Computed values

Task: estimate the MGGAC result for Au2 Pd8 Te1 (C2/m).
Answer: DOS within ~0.4 eV of EF 0.764 states/eV per atom

Q: What does r2SCAN+SOC give for Va(V) (q = 0) (14-fold site) in V8 W5 (R-3m) (52 atoms/cell)?
A: The DOS within ~0.4 eV of EF is 0.836 states/eV per atom.

Q: What does DFT (LDA) give for Al3 Ti1 (I4/mmm)?
A: The DOS within ~0.4 eV of EF is 0.390 states/eV per atom.

Task: estimate the DFT-PBEsol result for N8 Ti3 Zr5 (P2/m).
Answer: DOS within ~0.4 eV of EF 0.368 states/eV per atom